First-principles data

vdW-DF2 gives a neutral In-on-Ir antisite defect in In4Ir2Y5 (space group Pbam) (44-atom simulation cell, with respect to the elemental phases) (remark: doubtful: it includes the strain energy of another functional's geometry) a ΔEf of 2.3 eV. BEEF-vdW predicts that a (110)-oriented SnZn2Mg3 surface (space group P4/mmm) (7.0 Å thick) has a density of states within about 0.2 eV of the Fermi energy of 0.377 states/eV per atom. PBEsol+D3 predicts that N substituting for O (1-fold site) in BaH5O3Br (space group P4/nmm) (1 in 12) has a total magnetization of the cell of 1 Bohr magnetons and a maximum site-projected spin moment of 0.688 Bohr magnetons. r2SCAN-L predicts that a (101)-oriented Cu2Pt3Mo surface (space group P4/mmm) (10.7 Å thick) has a density of states within about 0.2 eV of the Fermi energy of 0.682 states/eV per atom.